When Sn_3 cluster on an h-BN monolayer (lowest flat-lying form) is calculated with r²SCAN+rVV10, the d_min(Sn-Sn) in the cluster is 2.83 Å, the minimum distance to surface N atoms is 3.61 Å, the Bader net charge on the supported cluster (positive = electron-deficient) is 0.07 e, the Hirshfeld-partitioned net spin moment on the supported cluster is 1.8 μ_B and the cluster adhesion energy referenced to the unrelaxed gas-phase cluster in its supported shape (positive means bound) is 0.47 eV. When cluster of 5 Sn atoms on Ir(111) (lowest heaped or upright form) is calculated with r²SCAN+rVV10, the d_min(Sn-Sn) in the cluster is 3.06 Å, the minimum distance to surface Ir atoms is 2.60 Å, the Bader net charge on the supported cluster (positive = electron-deficient) is 2.12 e, the Hirshfeld-partitioned net spin moment on the supported cluster is 0.0 μ_B and the cluster adhesion energy referenced to the unrelaxed gas-phase cluster in its supported shape (positive means bound) is 12.20 eV. We ran r²SCAN+rVV10 on a 5-atom Sn cluster on bare C54-TiSi2(001) (lowest flat-lying form) (remark: the thin slab distorts; the surface is metastable, as it has a lower form) and found that its d_min(Sn-Sn) in the cluster is 2.98 Å, its minimum distance to surface Si atoms is 2.60 Å, its Bader net charge on the supported cluster (positive = electron-deficient) is -0.19 e, its Hirshfeld-partitioned net spin moment on the supported cluster is 0.0 μ_B and its cluster adhesion energy referenced to the unrelaxed gas-phase cluster in its supported shape (positive means bound) is 12.63 eV.